Computed values

PBEsol predicts that wurtzite-derived MgGeN2 has an average volume per atom of 11.8 A^3/atom.